DFT results

| Formula | Symmetry | Functional | Result |
|---|---|---|---|
| Hf4RhIn | P4/mmm | r2SCAN | formation enthalpy -0.4 eV per atom |
| tetragonal NaAg2AsO4 | I-42m, no. 121 | r2SCAN | n(O 2p) per atom summed over filled states 5.1; O 2p-band center vs. VBM (occupied states) -3.21 eV |